According to SevenNet-0 (machine-learned potential), ordered Mg₀.₅Cd₀.₂₅Zn₀.₂₅O(112̄0) (R3̄m) (thickness t = 6.1 Å) has a surface energy per unit area of 1.47 J/m².